r²SCAN ΔSCF on r²SCAN+rVV10 geometries run on hydroxylated anatase TiO2(001), with 4.7 terminal OH per nm², surface Ti atom (bonded to 5 O, and to F of the adsorbate; 1.6 Å below the adsorbate-free surface's top heavy atom; one of 2 alike) beside reacted XeF2 (split into Xe (with no bond to the surface) and 2 × F (on Ti)), coverage 0.78 per nm² (remark: its lab check passed, but had no case like this; the real surface's full reconstruction is left out; other products may be lower; less sure for a transition metal in a compound) finished: core-level Ti 2p3/2 binding-energy shift (relative to the substrate's own line) = 0.01 eV, initial-state part of the Ti 2p3/2 shift (relative to the substrate's own line) = -0.35 eV, final-state (screening) part of the Ti 2p3/2 shift (relative to the substrate's own line) = 0.36 eV
PBEsol ΔSCF on r²SCAN+rVV10 geometries run on bare C54-TiSi2(001), surface Ti atom (bonded to 8 Si, and to Cl of the adsorbate; 0.1 Å above the adsorbate-free surface's top heavy atom; one of 2 alike) beside intact adsorbed MoCl5, coverage 0.64 per nm² (remark: its lab check passed, but had no case like this; the thin slab distorts; the surface is metastable, as it has a lower form; at best metastable, as a reacted form is lower) finished: core-level Ti 2p3/2 binding-energy shift (relative to the substrate's own line) = 0.61 eV